First-principles data

Calculations on Sb2O3F4 [C2/c] with HSE06 yield a calculated smallest direct band-gap energy Eg,dir of 3.80 eV.
Calculations on HfTiMn3Si [R3m] with r²SCAN yield a largest atomic magnetic moment of 2.53 μ_B, a μ_0M_s of 0.17 T and an absolute spin polarisation at the Fermi level of 3 %.
With r²SCAN, we obtain for tetragonal TiSb2 [I4/mcm, No. 140] a ΔEf of -0.4 eV atom⁻¹.
With r²SCAN, we obtain for trigonal Be4AlO4N [P3m1, No. 156] a net spin moment of 0.0 μB per atom.
Calculations on tetragonal MoFePt2 [I4/mmm, No. 139] with r²SCAN yield an incompressibility of 244 GPa.
Calculations on Ag2GaAlO4 [R-3m] with r²SCAN yield a net spin moment of 0.0 μB per atom.
With r²SCAN, we obtain for orthorhombic Sr2Zn2SiN4 [Ccce, No. 68] a net spin moment of 0.0 μB per atom.
With r²SCAN, we obtain for orthorhombic Y3MgSn2 [Immm, No. 71] a density of 5.28 g/cm³, an energy relative to competing phases of 35 meV atom⁻¹, a cohesive energy (E_coh) of 4.14 eV atom⁻¹ and a total density of states (TDOS) at EF of 0.51 per eV per atom.